monoclinic Ba2MgO3 (C2/c, no. 15) was studied in r²SCAN, where its crystal density equals 5.43 g/cm^3, its energy relative to the most stable decomposition products equals 31 meV per atom and its E_coh per atom equals 5.18 eV atom⁻¹.
Within r²SCAN, orthorhombic TiTaO4 (Cmm2, no. 35) is found to have a crystal density of 7.18 g/cm^3, an energy relative to the most stable decomposition products of -8 meV per atom, an E_coh per atom of 7.15 eV atom⁻¹ and a N(E_F) of 0.21 per eV per atom.
Within r2SCAN+rVV10, MgBeTe2 (P-4m2) is found to have a crystal density of 4.34 g/cm^3 and an E_coh per atom of 3.35 eV atom⁻¹.
Within r²SCAN, cubic Y2V2O7 (Fd-3m, no. 227) is found to have a crystal density of 5.21 g/cm^3, an energy relative to the most stable decomposition products of 47 meV per atom, an E_coh per atom of 6.64 eV atom⁻¹ and a N(E_F) of 0.08 per eV per atom.
rhombohedral Na3Zr4Se7 (R3, no. 146) was studied in r²SCAN, where its crystal density equals 5.42 g/cm^3, its energy relative to the most stable decomposition products equals 112 meV per atom, its E_coh per atom equals 4.56 eV atom⁻¹ and its N(E_F) equals 0.47 per eV per atom.
Within PBEsol, Y4MgAg3 (Im-3m) is found to have a crystal density of 6.17 g/cm^3, an energy relative to the most stable decomposition products of 25 meV per atom and a N(E_F) of 0.75 per eV per atom.
Within r²SCAN, orthorhombic GaAlTe3 (Cmc2_1, no. 36) is found to have a crystal density of 4.94 g/cm^3, an energy relative to the most stable decomposition products of 49 meV per atom and an E_coh per atom of 3.08 eV atom⁻¹.
Within r2SCAN+rVV10, orthorhombic ordered Cd0.25Zn0.75Se (Pmn2_1, no. 31) is found to have a crystal density of 5.44 g/cm^3, an energy relative to the most stable decomposition products of 8 meV per atom and an E_coh per atom of 2.94 eV atom⁻¹.
Within r²SCAN, monoclinic lutetium pyrogermanate (C2/m, no. 12) is found to have a crystal density of 6.76 g/cm^3, an energy relative to the most stable decomposition products of 28 meV per atom and an E_coh per atom of 6.11 eV atom⁻¹.
Within r2SCAN+rVV10, trigonal BiPtSbO6 (P312, no. 149) is found to have a crystal density of 8.68 g/cm^3, an energy relative to the most stable decomposition products of 23 meV per atom and an E_coh per atom of 4.44 eV atom⁻¹.
Within r²SCAN, trigonal TaCu3Po4 (P3m1, no. 156) is found to have a crystal density of 9.56 g/cm^3, an energy relative to the most stable decomposition products of 283 meV per atom, an E_coh per atom of 3.33 eV atom⁻¹ and a N(E_F) of 0.49 per eV per atom.
Within r²SCAN, cubic YRh4Cd (F-43m, no. 216) is found to have a crystal density of 10.04 g/cm^3, an energy relative to the most stable decomposition products of -7 meV per atom, an E_coh per atom of 4.95 eV atom⁻¹ and a N(E_F) of 0.76 per eV per atom.